Sc on amorphous HfO2 by r²SCAN (remark: a learned potential made the glass) -> work function of the parted electrode 3.22 eV, unrelaxed work of separation 4.46 J/m²
Ta3W2SiB2 in I4cm, No. 108 by r²SCAN -> magnetic moment 0.00 μB/atom
Ge2ON2(110) [Cmc2_1] on top of TiO2(112) [I4_1/amd] by r2SCAN+rVV10 with HSE06 band edges -> valence offset (film less substrate) 0.466 eV, conduction offset (film less substrate) 1.33 eV
Ni3Sn4(100) [C2/m]/BeO(10-10) [P6_3mc] interface by r2SCAN+rVV10 (remark: this method failed a lab check: work of separation) -> work of separation 0.659 J/m²
Ni(100) [Fm-3m]/NaCl(100) [Fm-3m] interface by r2SCAN+rVV10 (remark: this method failed a lab check: work of separation) -> work of separation 0.517 J/m²
InGaAs (In fraction 0.375)–AlAsSb (Sb fraction 0.3125) heterointerface, pseudomorphic on In0.375Ga0.625As(001) by HSE06+SOC -> electron barrier from the first layer into the second 0.714 eV, hole barrier from the first layer into the second 0.141 eV, theoretical first layer's gap 0.743 eV, theoretical second layer's gap 1.60 eV
CaO(100) [Fm-3m]/P(010) [Cmce] interface by r2SCAN+rVV10 -> work of separation 0.443 J/m², shortest distance across 3.23 Å, interface dipole -0.570 eV
HfO2(11-1) [P2_1/c] on top of P(010) [Cmce] by r2SCAN+rVV10 with HSE06 band edges -> valence offset (film less substrate) -3.24 eV, conduction offset (film less substrate) 2.03 eV
Fm-3m CaF2(110) on P21/m HfSe3(001) by r2SCAN+rVV10 with HSE06 band edges -> valence offset (film less substrate) -3.13 eV, conduction offset (film less substrate) 5.54 eV
AgI(100) [F-43m] on top of Te2SO7(010) [Pmn2_1] by r2SCAN+rVV10 with HSE06 band edges -> valence offset (film less substrate) 2.89 eV, conduction offset (film less substrate) 0.336 eV
CsK2YNb2O8 in P-3m1, No. 164 by G₀W₀@r2SCAN (with r2SCAN's spin-orbit coupling added) -> theoretical least direct gap by G0W0 with spin-orbit coupling 6.91 eV, theoretical excess of the least direct gap over the band gap by G0W0 with spin-orbit coupling 0.04 eV
NaMgZnAlS4 in I-4, No. 82 by PBE0 -> magnetic moment 0.00 μB/atom
Fm-3m Al(111) on P41212 SiO2(101) by r2SCAN+rVV10 -> shortest distance across 1.96 Å, interface dipole -2.40 eV
HoRh(100) [Pm-3m]/GaN(11-20) [P6_3mc] interface by r2SCAN+rVV10 -> shortest distance across 2.25 Å, interface dipole -1.01 eV
IrSi/Si(111) by r2SCAN with HSE06 band edges -> electron barrier 0.760 eV, hole barrier 0.359 eV [experiment: IrSi on Si: Schottky barrier for electrons = 0.93 eV (n-type), Schottky barrier for holes = 0.152 eV (p-type Si, infrared detector diode)]
β-ZrSi in Cmcm by r²SCAN -> shear modulus 98 GPa, Young's modulus 242 GPa
Zr(0001) [P6_3/mmc]/Ti5Si3(0001) [P6_3/mcm] interface, coincidence cell 2 by r2SCAN+rVV10 -> work of separation 3.58 J/m², shortest distance across 2.63 Å, contact potential -0.0257 eV
CoNi in Pbcm, No. 57 by r²SCAN -> bulk modulus 224 GPa
NaTh2B3N6 in C2/c, No. 15 by GGA-PBEsol -> formation energy -1.31 eV/atom
wurtzite-derived beryllium silicon nitride by TASK -> theoretical band gap 6.61 eV
NaMgF3(001) [Pnma]/LaFeO3(100) [Pnma] interface by r2SCAN+rVV10 -> work of separation 1.88 J/m², shortest distance across 1.99 Å, interface dipole -0.304 eV
tellurium(VI) oxide in P321, No. 150 by r2SCAN+rVV10 -> shear modulus 118 GPa, Young's modulus 279 GPa
RhSi(111) [P2_13]/ZnO(0001)B [P6_3mc] interface, coincidence cell 2 by r2SCAN+rVV10 -> shortest distance across 1.70 Å, interface dipole -0.221 eV
CaS(100) [Fm-3m]/SrMg2Bi2(0001) [P-3m1] interface by r2SCAN+rVV10 -> work of separation 0.802 J/m², shortest distance across 2.55 Å, interface dipole -1.01 eV